First-principles data

HSE gives the (100) surface of Y2RhNiAl (Imm2) (8.2 Å film) (remark: doubtful: it includes the strain energy of another functional's geometry) an E_surf of 1.46 J m⁻².

HISS predicts that orthorhombic CaCsBr3 (Cmcm) has a calculated direct band gap of 6.153 eV.

GGA-PBEsol gives the (10-10) face of hexagonal TlBaSb (P63mc) (8.4 Å film) a CBM depth below vacuum of 2.86 eV.

HSEsol predicts that monoclinic GaPd6Ca2 (C2/m) has an electronic density of states near the Fermi level (within about 0.4 eV) of 0.265 states/eV per atom.

mBEEF gives orthorhombic Al6Pd4NbHf5 (Amm2) (remark: doubtful: it includes the strain energy of another functional's geometry) a ΔE_mix vs. P-62m Hf3Pd2Al3 and P-62m Nb3Pd2Al3 of 2.763 meV per atom.

HSEsol predicts that a Cd atom occupying a Ti lattice site in tetragonal AgTi2 (I4/mmm) (25% Cd) has an electronic density of states near the Fermi level (within about 0.4 eV) of 0.586 states/eV per atom.

TM gives neutral Cr on the Sb site in tetragonal Pt6CrSb (P4/mmm) (32-atom cell, from the pure elements) (remark: doubtful: it includes the strain energy of another functional's geometry) an E_form of -0.01 eV.

r²SCAN predicts that the (110) face of tetragonal Ga5VTi4 (P4/mmm) (5.8 Å film) (remark: doubtful: the cells may be in different spin or electronic states, so their differences needn't come from the stated change) has an E_surf of 1.48 J m⁻².